First-principles data

crystal  space group  system  method  remark  vacuum work function [eV]
InRh$_5$Sc$_4$  #123  (110) facet, 9.1 Å slab  DFT (r2SCAN)  -  4.1
AuPSr  #187  (11$\bar{2}$0) facet, 10.6 Å slab  vdW-DF2  doubtful  3.2
AuPt  #129  (001) facet, 8.1 Å slab  DFT (PBEsol)  -  5.4
AgGa$_2$Pd$_8$  #12  (110) facet, 3.8 Å slab  DFT (r2SCAN)  -  4.9
Sc5Au4In  P4/mmm  (101) surface, 6.6 Å film  r2SCAN+SOC  -  3.6
Ta$_4$TiW$_5$  #123  (110) facet, 6.8 Å slab  r2SCAN+SOC  -  4.9
r-Al$_2$Ti  -  (001) facet, 12.1 Å slab  DFT (PBEsol)  -  4.3
AsN$_2$S$_2$Y$_6$  #12  (110) facet, 10.6 Å slab  DFT (PBEsol)  -  2.8